Q: What does LDA on r²SCAN+rVV10 geometries give for substitutional Nb_Hf defect at the (010) 180° domain wall of Pca2_1 HfO2 (tetragonal order retained and polar layers in registry across the DW, defect charge +1, site (0, 0, 0) of the nonpolar reference cell, 1 defect/53 Å² of DW, DW propagation by intra-tetrahedral O displacement) (remark: not checked against measurements; uncorrected for its images' field, which can attract the wall; may be far too low, as this method favours a form midway through the step)?
A: The ΔE‡ of the domain-wall step through the defect, easier direction is 0.325 eV and the ΔE‡ of the domain-wall step through the defect, harder direction is 0.339 eV.